InGaZnO4 (amorphous, low density, 5.53 g/cm³), O atom (bonded to 1 In, 1 Ga and 2 Zn at 1.85 to 2.55 Å), quenched structure 1, no defects | r2SCAN (remark: such values missed their lab check; a learned potential made the glass; the sign means little, as η is near 1) | quadrupole coupling C_Q of ¹⁷O 1.89 MHz | field-gradient asymmetry η 0.95